{"formula": "CrB-type nickel monoboride", "case": "+4.5% shear deformation between [010] and [100]", "xc": "LDA", "density of states within about 0.2 eV of the Fermi level [states/eV per atom]": 0.280, "mean Fermi velocity [10⁵ m/s]": 4.649, "energy relative to the unstrained cell [meV/atom]": 7.069, "shear stress [GPa]": 6.574}
{"formula": "Nb2CoIr3", "sg": "R-3m", "xc": "LDA (VWN)", "net moment [μB/atom]": 0.00}
{"formula": "SrPbCdO2Br2", "sg": "Cm", "xc": "r²SCAN+rVV10", "volume [Å³/atom]": 22.7}
{"formula": "ordered BaSe0.25Te0.75", "sg": "Pmmm", "case": "at a pressure of 1.5 GPa", "xc": "HSE06", "calculated smallest direct gap [eV]": 2.286}
{"formula": "CaAuZn2Si", "sg": "I4mm", "case": "-3.6% uniaxial strain along [100]", "xc": "PET-OMAD-S (machine-learned potential)", "volume [Å³/atom]": 17.9}
{"formula": "Mg2PtAg", "sg": "P4/mmm", "xc": "PET-MAD-S 1.6 (machine-learned potential)", "lowest optical phonon at the zone centre (negative if imaginary) [cm⁻¹]": 84.24}
{"formula": "InAl6Sb3As4", "sg": "C2/m", "xc": "vdW-DF-cx", "density of states within about 0.4 eV of the Fermi level [states/eV per atom]": 0.378}
{"formula": "ZnGaAlS2O2", "sg": "C2", "xc": "MS-PBEl", "hole mass (harmonic mean over directions) [m_e]": 0.726}